[HSE] cubic zinc telluride, chromium replacing zinc (Cr_Zn) (remark: spin-orbit coupling matters here, and is left out; less sure for a partly filled d or f shell; a charge may not be stable; this method missed its lab check): transition level above valence band (+1/0) = 0.08 eV, transition level below conduction band (+1/0) = 2.25 eV
[HSE06 on r²SCAN geometries] amorphous indium gallium oxide with an atomic In:Ga ratio of 3:1, O atom (of a hydroxyl; neighbours In at 2.14 Å (which has 6 O), In at 2.31 Å (6 O); H at 0.968 Å; 0.97 Å from the defect) at interstitial H (charge -1; as a hydroxyl; nearest metals In at 2.6 Å, Ga at 2.8 Å, Ga at 2.8 Å, In at 2.9 Å and Ga at 3.0 Å) (remark: such values missed their lab check; a learned potential made the glass; it may ionize in a larger cell; metals trap two of the electrons, and in HSE06 such forms are almost never as stable as charge +1): quadrupole coupling C_Q of ¹⁷O = -7.36 MHz, field-gradient asymmetry η = 0.37
[PBEsol on r²SCAN geometries] tungsten (W) [Im-3m, #229], substitutional Zr on the W site at the maximum of the generalized stacking fault energy (GSFE) curve for 1/2[1-11] slip on the (110) plane (remark: not checked against measurements): segregation energy (on the site nearest the fault plane, negative if bound) = -0.258 eV
[ωB97M-V/SMD//B3LYP-D4] the aqueous cleavage of the Ge-Ge bond of GeHF2-GeH3 (a cluster model of germanium) by HF2⁻, 3 further explicit waters, etchant at 1 mol/L, associative path (remark: this method missed its lab check; B3LYP-D4 and ωB97M-V disagree, so the saddle may be misplaced; ωB97M-V's barriers for Ge and SiGe are far above those from measured etch rates): Gibbs energy barrier at 25 °C (largest rise from the reactants or any minimum reached first) = 133.7 kJ/mol, log10 of the Eyring rate per bond in s⁻¹ (25 °C, 1 mol/L of etchant) = -10.6, log10 of the second-order Eyring rate constant per bond in L mol⁻¹ s⁻¹ (25 °C, dilute limit) = -10.6
[DFT-LDA] P21/c HfO2 with 18.8% of the cations replaced by Er, charge-balanced by O vacancies at 4.69% site concentration, stress-free, Hf26Er6O61 SQS supercell, one configuration (remark: not checked against measurements): shortest edge of the pseudocubic cell = 5.120 Å, middle edge of the pseudocubic cell = 5.153 Å, longest edge of the pseudocubic cell = 5.255 Å
[r²SCAN+rVV10//rev-vdW-DF2] the reaction Si2H6* → SiH3SiH2* + H* on Mo(110) precovered with 5.3 Cl per nm², 1.12 nm² cell (remark: the same calculation in rev-vdW-DF2 missed its lab check on clean surfaces' barriers; the top lies below the separated reactants or products): energy of the transition state relative to the gas-phase reactant = -3.03 eV
[r²SCAN] amorphous In-Ga-Zn oxide (In:Ga:Zn = 3:1:2), O atom (bonded to 2 In and 2 Zn; 3.58 Å from the defect) at an O vacancy (charge +2; the missing O was bonded to 1 In, 1 Ga and 2 Zn; nearest metals Zn at 2.3 Å, In at 2.7 Å, Zn at 2.7 Å, Ga at 2.9 Å and Ga at 3.3 Å) (remark: such values missed their lab check; a learned potential made the glass): quadrupole coupling C_Q of ¹⁷O = -1.88 MHz, field-gradient asymmetry η = 0.07
[LAK + Landauer transport] the superlattice extrinsic stacking fault on (1 1 1) with displacement vector 1/3[-1 -1 2] on each of two planes in L12 Al3Li (remark: the same calculation in r2SCAN missed its lab check on pure metals' clean boundaries): specific resistance = 0.487 fΩ m², mean electron reflection probability = 30.0 %, Landauer conductance per area = 0.6159 ×10¹⁵ S/m²
[transition-state theory on rev-vdW-DF2//r²SCAN+rVV10] a-Si3N4 with 4.3 F/nm² and 4.3 NH/nm², reaction SiMe3(NMe2) → SiMe3* + NMe2* (opening one of the surface's Si-N bonds; SiMe3(NMe2) = (dimethylamino)trimethylsilane), lateral cell area 1.16 nm², under 10 Pa of gas (remark: this method missed its lab check on sticking probabilities; its edge-sharing tetrahedra may be unusually reactive; one patch of a glass that a learned potential made; the saddle covers only part of the step; the slab has a lower form; with estimated vibrations): Arrhenius activation energy of the reaction from the adsorbed state (250 °C) = 1.00 eV, log10 of the rate constant of the reaction from the adsorbed state in s⁻¹ (250 °C) = 1.0, log10 of the reverse rate constant in s⁻¹ (250 °C) = 3.3, log10 of the forward rate per site in s⁻¹, ignoring the reverse reaction (250 °C) = -7.1
[HSE06+D3(BJ)//r²SCAN+rVV10] Cu6 cluster adsorbed on clean alpha-Al2O3(0001), most stable structure located, not reacted with the substrate (remark: the same calculation in r2SCAN+rVV10 missed its lab check; the flat form isn't level): binding energy per atom against isolated adatoms (positive if bound) = 1.41 eV, binding energy per atom against free atoms (positive if bound) = 2.48 eV, energy to split into adsorbed clusters of 4 and 2 atoms = 1.51 eV
[r²SCAN] D022 Al3Nb(112) / 7.3 F atoms per nm² / D022 Al3Nb(112) junction, stacking from bottom to top, close-packed rows parallel, leads aligned (remark: an idealized interface; a lower structure may exist): shortest F-Al distance = 1.74 Å, shortest F-Nb distance = 2.20 Å
[transition-state theory on optB88-vdW//r²SCAN+rVV10] OH-terminated amorphous SiO2 (4.1 OH nm⁻²), reaction O-H* + Hf(OtBu)4 → O-Hf(OtBu)3* + tBuOH (Hf(OtBu)4 = tetrakis(tert-butoxo)hafnium) at a full inhibitor layer of trimethoxy(propyl)silane (bound by Si(nPr)(OMe)3 + H* → SiC5H13O2* + CH4O; 2.8 per nm²), less one molecule per cell,, lateral cell area 1.45 nm², under 10 Pa of gas (remark: not checked against measurements; crowded by its periodic images; one patch of a glass that a learned potential made; the slab has a lower form; with estimated vibrations): log10 of the net rate per site in s⁻¹, ignoring competing reactions (150 °C) = -12.1, log10 of the net rate per site in s⁻¹, ignoring competing reactions (250 °C) = -11.5, log10 of the net rate per site in s⁻¹, ignoring competing reactions (350 °C) = -11.1